When an N dangling bond (backed by three Ga) (charge 0; spin moment 1 μB; 1.2 Å into the GaN from the interface at the N face (000-1) of GaN; nearest its centre are N at 0.0 Å, Ga at 1.9 Å and Ga at 2.0 Å) in a stack of HfO₂-covered GaN(0001) is calculated with PBEsol on HSE06 geometries (remark: atoms' shifts narrowly missed their lab check; one small model of the interface), the defect-induced initial-state ΔEB(N 1s) for one atom at a distance of 0.0 Å from the defect center is 0.20 eV, the defect-induced initial-state ΔEB(Ga 2p) for one atom at a distance of 1.9 Å from the defect center is -0.13 eV, the defect-induced ΔEB(Ga 2p) (initial state, one atom 2.0 Å from the defect center, lower of 2 distinct values there) is -0.10 eV, the change in Ga 2p binding energy on introducing the defect (initial-state model, single atom, higher in value of 2 kinds of site 2.0 Å from the defect centre) is -0.04 eV, the defect-induced ΔEB(N 1s) (initial state, one atom 3.0 Å from the defect center, lower of 2 distinct values there) is 0.00 eV and the average initial-state N 1s BE shift due to the defect for the 2 atoms in the higher-valued of 2 groups 3.0 Å from its center is 0.10 eV. When heavily Te-doped In₂O₃ (Ia-3) with 3.12% substitution on the In sublattice (9.5×10²⁰ cm⁻³) (ordered neutral dopants, site CN = 6 (O neighbors), undoped-host lattice (r2SCAN), site sym. 3, w/o SOC) is calculated with TASK on r2SCAN geometries (remark: not checked against measurements; another form is close in energy, and other methods may prefer it), the penetration of the Fermi level into the conduction band is 0.906 eV. When vacancy-mediated Cr diffusion in dipalladium silicide (#189) (on the Pd sublattice, in a pair with one Pd vacancy) is calculated with optB86b-vdW on r2SCAN geometries (remark: not checked against measurements; activation energies built on it missed their lab check), the in-plane migration barrier, (001) plane is 1.20 eV, the upper limit on the migration energy for diffusion in all three dimensions is 1.35 eV and the energy of the highest solute–vacancy exchange transition state above the lowest-energy solute–vacancy pair is 1.15 eV. We ran HSE06-D3(BJ)//r2SCAN+rVV10 on the ligand transfer F* + Hacac → acac* + HF, which hands acac to a top Sc atom (originally bonded to 5 F) on ScF₃(100) (5-fold-coordinated site) (simulation cell with a 1.62 nm² cross-section parallel to the surface) (remark: not checked against measurements) and found that its energy of the most strongly bound state found relative to the separated reactants is -2.18 eV and its energy change from the most tightly bound state found to the separated products is 1.26 eV. When the reaction Si-O + H2 → Si-H + H-O of one molecule with one Si-O bond in amorphous phase of Al₂SiO₅ (one reaction site chosen for a low transition state: 1.57 Å bond, attacked Si 4-fold coordinated by O, leaving O linked to 1 Si and 1 Al at 121° from the bond) is calculated with PBE0-D3(BJ) on r2SCAN+rVV10 geometries (remark: not checked against measurements; a learned potential made the glass; the search is unsure in glasses with a metal), the pre-reaction complex (PRC) formation energy from the free gas molecule and the empty glass host is 0.07 eV. When the reaction Ta(NH3)Cp(CO)2* → Ta(NH2)Cp(CO)2* + H* on N-terminated ε-TaN(10-11) is calculated with harmonic transition-state theory on RPBE//rev-vdW-DF2, the log10 of the site-normalized backward rate constant in s⁻¹ at unit coverages, 300 °C is -4.7. When an Al atom (bonded to 3 C, and to O of the surface) of intact adsorbed AlEt3 on hydroxylated (1̄11) surface of monoclinic ZrO₂ with 4.5 bridging OH groups per nm² (surface concentration Γ = 0.75 nm⁻²) is calculated with PBEsol ΔSCF on r2SCAN+rVV10 geometries (remark: its lab check passed, but had no case like this; its calibration, in a metal, may not carry over; a bond of the surface opens), the Al 2p3/2 core ionization energy (relative to the vacuum level of the surface with no adsorbate, calibrated using one experimental peak) is 76.59 eV. We ran optB88-vdW//rev-vdW-DF2 on AlCl3 adsorbed on Al-terminated RuAl(100) precovered with 2.5 (EtCp) per nm² (1.61 nm² cell) (remark: the same calculation in rev-vdW-DF2 missed its lab check on clean surfaces; the search may have missed a lower arrangement of the layer; the clean surface's cell may differ in width) and found that its change in adsorption energy relative to the clean surface (positive = weaker binding) is 0.76 eV.